Computed values

Q: What does r²SCAN give for strontium zincate (SrZnO2) (No. 152)?
A: The lowest zone-center optical phonon frequency (negative if imaginary) is 47.00 1/cm, the orientationally averaged electronic relative permittivity εr,∞ is 3.636, the long-wavelength refractive index n∞ averaged over polarisation directions is 1.907 and the linear birefringence (e-ray index minus o-ray index) is 0.006.

Q: What does SevenNet-l3i5 (machine-learned potential) give for IrSrKH6 (No. 216)?
A: The E_form is -0.5 eV per atom.